DFT results

* KTl3Cr2O8 (P-3m1): r2SCAN mean atoms-in-molecules (AIM) basin volume for K 18.6 Å³, mean atoms-in-molecules (AIM) basin volume for Tl 28.8 Å³, mean atoms-in-molecules (AIM) basin volume for Cr 7.1 Å³, mean atoms-in-molecules (AIM) basin volume for O 16.2 Å³